DFT results

Experiment gives CdTe (F-43m) an electron affinity of 4.5 eV (300 K). At the HSE06 level, orthorhombic cadmium telluride(001) surface (space group No. 61) (8.0 Å film) shows an electron affinity of 3.53 eV.